First-principles data

AlBN2 (No. 26) was studied in GGA-PBEsol, where its volume per atom equals 8.1 Å³ per atom.

HfO8Si2Sn (No. 119) was studied in GGA-PBE, where its volume per atom equals 11.0 Å³ per atom.